{"formula": "Mg2CdZnSe4", "sg": "Pmm2", "xc": "evGW0@r2SCAN", "theoretical Eg [eV]": 3.15}
{"formula": "W2VC2Si", "sg": "Cm", "xc": "BEEF-vdW", "DOS within ~0.2 eV of EF [states/eV per atom]": 0.542}
{"formula": "Cd3ZnS3Te", "sg": "No. 156", "xc": "r²SCAN", "volume [Å³/atom]": 26.1}
{"formula": "Ba2Ag2AsSb", "sg": "No. 187", "xc": "B3LYP", "theoretical Eg [eV]": 0.57}
{"formula": "Li2ZnSnSTe3", "sg": "No. 8", "xc": "PET-OMat-S (machine-learned potential)", "arithmetic mean of the Voigt and Reuss shear moduli [GPa]": 14.21, "VRH Young's modulus [GPa]": 36.80, "Poisson's ratio νH in the Hill approximation": 0.294, "speed of sound (longitudinal, polycrystalline) [km/s]": 3.331, "shear sound speed (polycrystalline) [km/s]": 1.798, "Debye temperature ΘD from the average sound velocity [K]": 194.6}
{"formula": "Ga3Al2P4As", "sg": "No. 160", "xc": "optB88-vdW", "conduction-band effective mass [m_0]": 0.37}
{"formula": "OsOI2", "sg": "No. 71", "xc": "rVV10", "volume [Å³/atom]": 25.2}
{"formula": "SiGe3", "sg": "No. 160", "case": "(0001) plane strained biaxially by -1.5%", "xc": "GGA-PBEsol", "remark": "without LO-TO splitting", "highest-frequency Γ mode without LO–TO splitting [cm-1]": 405}
{"formula": "Sr2RhGaN", "sg": "No. 123", "xc": "HSE", "theoretical Eg [eV]": 0.00}
{"formula": "Zr2InN", "sg": "No. 160", "xc": "DFT-LDA", "volume [Å³/atom]": 16.7}
{"formula": "InGaB3N5", "sg": "Cm", "xc": "r2SCAN+SOC", "harmonic mean of the directional hole effective masses [m_0]": 0.870}
{"formula": "RbGaGeBr6", "sg": "P312", "xc": "GGA-PBEsol", "formation enthalpy [eV/atom]": -1.06}
{"formula": "NbNi2Cu", "sg": "P4/mmm", "case": "on the lattice of NbIr2Cu", "xc": "HISS", "remark": "doubtful; without LO-TO splitting", "highest-frequency Γ mode without LO–TO splitting [cm-1]": 212}
{"formula": "VAu3", "sg": "Pm-3m", "xc": "r²SCAN", "remark": "doubtful", "DOS within ~0.2 eV of EF [states/eV per atom]": 0.755, "electron spin polarization in an energy window around EF [%]": 44.09, "highest spin magnetic moment among all atomic sites [μ_B]": 2.863}
{"formula": "Ag6InSn", "sg": "No. 225", "xc": "r²SCAN", "electrical resistivity at 300 K [uOhm cm]": 8.0}
{"formula": "Ca2WSeO8", "sg": "No. 82", "xc": "GGA-PBEsol", "bulk modulus B [GPa]": 86}